DFT results

the gas-phase dissociative ionization e⁻ + AsH2(OEt) → AsH(OEt)⁺ + H + 2 e⁻ was studied in r²SCAN-D4//ωB97X-D3(BJ) (remark: not checked against measurements), where its thermochemical threshold energy at 0 K equals 10.74 eV. the gas-phase dissociative electron attachment e⁻ + AlMe(Me-amd) → Al(Me-amd) + CH3⁻ (Me-amd: N,N'-dimethylacetamidinato) was studied in CCSD(T)//ωB97X-D3(BJ) (remark: not checked against measurements), where its thermochemical threshold energy at 0 K equals 1.95 eV.